{"compound": "titanium at the Σ19 (116)[1-10] symmetric tilt boundary of body-centered cubic Mo", "system": "0.61 nm² per solute atom", "method": "r2SCAN", "remark": "not checked against measurements", "energy change on moving the solute from a substitutional site in bulk Mo to the free-surface site where cleavage leaves it [eV]": 0.03}
{"compound": "Ta at the Mo(110)/TiN(001) coincidence interface", "system": "A = 0.84 nm² per solute, coincidence lattice of 12:10 surface meshes, azimuthal rotation 26.2°, TiN strained by -1.9% and -4.1%", "method": "r2SCAN", "remark": "not checked against measurements; an idealized interface, with no sites tried inside the TiN; the fracture surfaces are metastable", "free-surface segregation energy of a solute from a substitutional site in bulk Mo to the TiN fracture surface (negative if bound) [eV]": 5.05}
{"compound": "chlorine segregated at the Mo(110)∥Si-terminated 3C-SiC(111) coincidence interface", "system": "A = 0.84 nm² per solute, coincidence lattice of 6:5 surface meshes, azimuthal rotation 19.5°, SiC strained by 2.3% and 0.2%", "method": "r2SCAN", "remark": "not checked against measurements; an idealized interface, with no sites tried inside the SiC; includes a transfer of charge that parted faces wouldn't have", "free-surface segregation energy of a solute from a substitutional site in bulk Mo to the SiC fracture surface (negative if bound) [eV]": -6.60}
{"compound": "Mo(110)/BCC Ta(110) coincidence interface doped with S", "system": "Γ = 1/0.63 atoms/nm², 9:8 interface supercell, twisted by 19.5°, Ta lattice strained 1.1% and 1.1%", "method": "r2SCAN", "remark": "not checked against measurements; an idealized interface, with no sites tried inside the Ta; an atom of the conductor has entered the other material", "E_seg^FS (solute on the Ta fracture surface vs. substitutional in bulk Mo, negative if bound) [eV]": -6.28}
{"compound": "Ti at the Mo(110)/Ru(0001) coincidence interface", "system": "Γ = 1/1.05 atoms/nm², 15:16 interface supercell, twisted by 24.7°, Ru lattice strained 3% and 0.9%", "method": "r2SCAN", "remark": "not checked against measurements; an idealized interface, with no sites tried inside the Ru", "E_seg^FS (solute on the Ru fracture surface vs. substitutional in bulk Mo, negative if bound) [eV]": 0.06}
{"compound": "Cl at the coincidence interface of Mo(110) with N-terminated WC-type TaN(0001)", "system": "one solute atom per 1.05 nm², matched at 15:14 surface cells, rotated by 0.4°, TaN strained by 1.4% and -0.7%", "method": "r2SCAN", "remark": "not checked against measurements; an idealized interface, with no sites tried inside the TaN; the fracture surfaces are metastable; the host has moments that may be an artifact", "free-surface segregation energy of a solute from a substitutional site in bulk Mo to the Mo fracture surface (negative if bound) [eV]": -6.71}
{"compound": "Si segregant at the coincidence interface between Mo(110) and β-Si3N4(0001)", "system": "A = 1.05 nm² per solute, coincidence lattice of 15:2 surface meshes, azimuthal rotation 19.5°, Si3N4 strained by 3.6% and 1.5%", "method": "r2SCAN", "remark": "not checked against measurements; an idealized interface, with no sites tried inside the Si3N4; the fracture surfaces are metastable; includes a transfer of charge that parted faces wouldn't have", "free-surface segregation energy of a solute from a substitutional site in bulk Mo to the Si3N4 fracture surface (negative if bound) [eV]": -0.50}
{"compound": "Cl at the coincidence interface of Mo(110) with O-terminated α-quartz SiO2(0001)", "system": "one solute atom per 1.19 nm², matched at 17:6 surface cells, rotated by 4.7°, SiO2 strained by -0.9% and -4.3%", "method": "r2SCAN", "remark": "not checked against measurements; an idealized interface, with no sites tried inside the SiO2; the partner has distorted; the conductor would break within itself first; the fracture surfaces are metastable; the bare oxygen-rich face may have a lower form", "free-surface segregation energy of a solute from a substitutional site in bulk Mo to the Mo fracture surface (negative if bound) [eV]": -6.63}
{"compound": "interfacial Zr in the Mo(110)/Al2O3(0001) coincidence interface (alpha polymorph of Al2O3, Al-terminated)", "system": "A = 0.77 nm² per solute, coincidence lattice of 11:4 surface meshes, azimuthal rotation 7.1°, Al2O3 strained by 2.4% and -3.9%", "method": "r2SCAN", "remark": "not checked against measurements; an idealized interface, with no sites tried inside the Al2O3; the cell's two interfaces act on each other across the thin layer", "free-surface segregation energy of a solute from a substitutional site in bulk Mo to the Mo fracture surface (negative if bound) [eV]": -1.20}